Computed values

Mo5 N8 V3 [P2/m], neutral N vacancy (site 2 of 4), 32-atom cell, chemical potentials of the pure elements / r²SCAN / defect formation enthalpy ΔHf 2.35 eV
Mg1 Ni1 O2 [Pmmm], substitutional Mn impurity at the Ni site, substituted fraction x = 1/8 / PBEsol / total spin magnetic moment of the cell 3 μB / largest single-site spin moment (m_max) 3.764 μB